* Cl-covered Pd(111) at a coverage of 3.8 Cl atoms/nm², starting from the clean surface, 0.79 nm^2 surface supercell: r²SCAN+rVV10 (remark: from a provisional projection; its electronic state is in doubt; r2SCAN+rVV10's magnetism here may be an artefact) mean Cl-Pd ICOHP (added Cl bonded to 3 Pd, in an fcc hollow) -1.61 eV, mean Cl-Pd bond order ICOBI (added Cl bonded to 3 Pd, in an fcc hollow) 0.24